Crystal; Space group; Method; Volume [Å³ per atom]
TiSi3O8; P-4m2; r²SCAN; 19
spinel Co2TiO4; Fd-3m; GGA-PBEsol; 10